Calculated properties

We ran HSE06 on P-on-In defect near the interface of Al2O3 on an In-terminated InP(001) substrate (0.9 Å into the InP from interface 1, the upper cation-terminated (001) face of InP against Al2O3, at a site bonded to 3 O + 2 P) (remark: one site in one model; this method missed its lab check) and found that its isotropic P-31 hyperfine coupling of the atom with the most spin (charge state -1) is 334.1 MHz. When zirconium at the Σ5 (310)[001] symmetric tilt grain boundary in fcc copper (substituting for Cu 1.6 Å from the boundary plane, one solute atom per 0.81 nm²) is calculated with r2SCAN (remark: this method missed its lab check), the segregation energy from a substitutional site in bulk Cu (negative if bound) is -0.85 eV. When the surface dissociation step CO(ad) → C(ad) + O(ad) on RhAl(110), Al/Rh termination is calculated with r2SCAN+rVV10//rev-vdW-DF2 (remark: the same calculation in rev-vdW-DF2 missed its lab check), the activation barrier from the adsorbed reactant is 2.88 eV and the energy of the transition state relative to the gas-phase reactant is 0.81 eV. We ran DD-PBE0 on HSE06 geometries on the O self-interstitial paired with a Si atom occupying an In lattice site in c-indium oxide (charge 0, spin 1/2, on the In site with 6 O at a mean 2.19 Å, about C1 symmetry, nucleus: In with 6 O at 2.09 to 2.29 Å, 2.25 Å from the atom with the most spin) (remark: this charge is never the stable one; the isotropic part lacks core polarization) and found that its isotropic ¹¹⁵In hyperfine coupling a is -71.4 MHz and its axial ¹¹⁵In hyperfine coupling b (A∥ = a + 2b) is -2.34 MHz.